According to r2SCAN meta-GGA, the (110) face of Ni3Sc2Y in P4/mmm (film thickness 4.5 Å) has a surface energy σ of 1.20 J/m^2.

At the optB86b-vdW level, the (100) surface of MnAlSi in P4/nmm (9.5 Å film) (remark: doubtful: it includes the strain energy of another functional's geometry) shows a surface energy σ of 2.04 J/m^2.

At the r2SCAN meta-GGA level, neutral H_i in Au4Ca3Sr in P4/mmm (supercell of 32 atoms) shows a displacement d_max of the most displaced host atom of 0.055 angstrom.

In the lab, undoped TiO2 (rutile, P42/mnm) shows a band gap of 3.1 eV (bulk). According to HSE06 hybrid DFT, Br_O in rutile (titanium dioxide) (3.12% Br-doped) has a computed largest gap near E_F of 3.099 eV, a computed occupied-unoccupied gap of 0.000 eV, a cell spin magnetic moment of 1 μB and a maximum site-projected spin moment of 0.093 μB.

According to DFT (PBEsol), ZrHf2C2N in P3m1 has an incompressibility of 255 GPa.

According to DFT-LDA, the (11-20) face of NiAs-type cobalt monoantimonide (film thickness 3.8 Å) (remark: doubtful: it includes the strain energy of another functional's geometry) has a surface energy σ of 1.37 J/m^2.

At the HSE06 hybrid DFT level, PtAg2Cu3 in R3m shows a N(E) within ~0.2 eV of E_F of 0.261 states/eV per atom.

According to HISS, Cu substituting for Pd (site 1 of 4) in Pt3Pd7 in P-1 (1 in 21) has a N(E) within ~0.4 eV of E_F of 0.944 states/eV per atom.

According to BLYP, PtPd2B2 in C2 (remark: doubtful: it includes the strain energy of another functional's geometry) has a formation enthalpy of -0.10 eV/atom.

At the MS2 level, Be8Se5O3 in Cm shows a strong-absorption onset (α = 10 μm⁻¹) of 4.394 eV, a R(589 nm) of 17.80 %, a refractive index at 589 nm of 2.460, an imaginary part of the refractive index at 589 nm of 0.000, a refractive index at 193 nm of 3.121 and an imaginary part of the refractive index at 193 nm of 1.342.

According to PET-MAD-S 1.6 (machine-learned potential), Cd4Mg4S4Te3Se in I4/mmm has a cell volume per atom of 22.8 Å3/atom.

According to HISS, the (100) face of Fe2YbGe2 in I4/mmm (film thickness 3.9 Å) (remark: doubtful: the result may owe much to the strain of another method's geometry) has a maximum site-projected spin moment of 2.639 μB.

At the r2SCAN meta-GGA level, W5MoNb2 in Immm shows a cell volume per atom of 16.3 Å3/atom.

According to r2SCAN+D3(BJ), neutral F_i in Pt2Hf2Se5Te3 in Pm (supercell of 24 atoms) has a displacement d_max of the most displaced host atom of 1.345 angstrom.

At the r2SCAN meta-GGA level, the (001) face of CoVSi in Pnma (film thickness 10.1 Å) shows a computed band-gap energy of 0.00 eV.

According to r2SCAN meta-GGA, the (10-10) face of C14 Fe2Hf (film thickness 12.6 Å) has an avg. NN distance r_NN of 2.602 angstrom, a separation of the film's two opposite outermost atomic planes of 11.49 angstrom and a minimum distance between any two atoms of 2.412 angstrom.